Computed values

Compound & Symmetry & System & Method & Remark & Result \\
\hline
monoclinic hafnium dioxide & P2₁/c & point defect Br(O), 4e site, 3 Hf + 1 O neighbors, mean distance 2.19 Å & r2SCAN with HSE06 band edges & an unsure finite-size correction; such peaks were too low in GaN; this method missed its lab check on levels & emission peak if radiative (electron capture at charge +3) 2.13 eV \\
(0001) face of alpha-phase Al₂O₃, hydroxylated to 5.1 terminally bound and 5.1 bridge-bonded OH per nm² & - & Cl atom (bonded to Hf; one of 2 alike) of intact adsorbed HfCl4, adsorbed at an areal density of 0.73/nm² & r2SCAN ΔSCF on r2SCAN+rVV10 geometries & its lab check passed, but had no case like this; a bond of the surface opens & core-level Cl 2p3/2 binding energy (from the vacuum level of the adsorbate-free surface, calibrated to one measured line) 204.57 eV \\
P on Si's site near the interface of nitrided SiO2 on the polar faces of 4H-SiC & - & 5.8 Å into the 4H-SiC from interface 1, the Si face, (0001), of 4H-SiC against nitrided SiO2 & HSE06 & one site in one model; shallow levels aren't counted & stable charge across the gap of 4H-SiC 1 e \\
InGaZnO4 & P2/m & W on In's site next to interstitial F, Ga and Zn ordered in rows, charge +1, spin 1/2, on the In site with 6 O at a mean 2.19 Å, about Cs symmetry, nucleus: In with 6 O at 2.14 to 2.24 Å, 3.31 Å from the atom with the most spin, mean of 2 alike & r2SCAN on HSE06 geometries & sensitive to the k-mesh & quadrupole coupling eQVzz/h of ¹¹⁵In 183 MHz; net spin on the atom (in its Voronoi cell) 0.025 electrons \\
HfC (hafnium monocarbide) & Fm3̄m & tensile loading in the [100] direction, uniaxial stress state & r²SCAN & - & volume change (at 1% tensile strain) 0.7 %; volume change (at 2.5% tensile strain) 1.6 %; volume change (at 5% tensile strain) 3.3 %; volume change (at 7.5% tensile strain) 5.0 % \\
a-SiO₂ (4.1 OH/nm²) & - & band of the symmetric C-H stretch of CH3 bonded to C (2 modes per cell) at the reacting site before the step O-H* + (O)2Hf(NEtMe)2* → (O)3Hf(NEtMe)* + HNEtMe (earlier: Hf(NEtMe)4 binds at O-H and loses NEtMe as HNEtMe, then the grafted group loses NEtMe as HNEtMe to another O-H), computational cell 1.5 nm² in area & r2SCAN+rVV10 & such values missed their lab check in r2SCAN+rVV10; one small patch, and a learned potential made the glass & harmonic wavenumber (intensity-weighted mean) 3001 cm-1; anharmonic wavenumber (Morse estimate) 2873 cm-1; harmonic wavenumber with D in place of H 2161 cm-1 \\
rhombohedral lanthanum aluminum oxide & R3̄c & V(O)–V(O) pair, defect charge of +2 & r²SCAN & the vacancy's electrons may be shared out unevenly & Bader charge of Al (one atom 3.2 Å from the defect's centre) 2.46 e; Bader charge of O (one atom 3.3 Å from the defect's centre) -1.57 e; Bader charge of O (one atom 3.4 Å from the defect's centre) -1.57 e; Bader charge of La (one atom 3.5 Å from the defect's centre) 2.12 e; Bader charge of O (mean over 2 atoms 3.5 Å from the defect's centre) -1.57 e; Bader charge of O (mean over 2 atoms 3.9 Å from the defect's centre) -1.57 e \\
reaction Ni(dmap)2* → Ni(CH3N(CH3)CHCH(CH3)O)(dmap)* + H* on Ni/Si-terminated NiSi(111) precovered with 5.2 Cl per nm² & - & 1.54 nm² cell, dmap: 1-dimethylamino-2-propoxide & rev-vdW-DF2 & the layer rearranges into a higher form than its reference, and a lower one may exist; the search may have missed a lower arrangement of the layer & C-H distance in the transition state (breaking bond) 1.87 Å; magnitude of the transition state's imaginary frequency (rigid slab) 236 cm-1; net Bader charge on the adsorbate in the transition state -1.38 e; zero-point correction to the forward barrier -0.15 eV \\